Calculated properties

- InVO3 (Pnma): r2SCAN+U E_form -2.17 eV/atom
- TiV2O4 (Fd-3m): PBEsol+DMFT at 600 K percentage of magnetic-ion-derived states at the poorer edge of the DMFT gap Eg, reported as 0 if Eg is zero or set by a wide band 24 %
- Ba4OF6 (P-42m): diffusion Monte Carlo on cohesion (with LDA's fixed nodes) DMC atomization energy per atom 5.26 eV/atom
- YN3O9 (P2_1/c): r2SCAN meta-GGA E_form -1.03 eV/atom
- Cu2MgSiTe3S (Cm): DD-r2SCANH with spin-orbit coupling calculated bandgap energy 1.74 eV
- HgCuAgSiS4 (I-4): r2SCAN meta-GGA V/N 20.7 Å³ per atom
- HfTe (P4/nmm): rev-vdW-DF2 total magnetic moment per atom 0.00 μB/atom
- V5Ti (C2/m): r2SCAN meta-GGA E_form 0.00 eV/atom